Ba<sub>2</sub>BiTaO<sub>6</sub> [Pmm2]
functional: GGA-PBEsol
V/N: 17.5 Å³/atom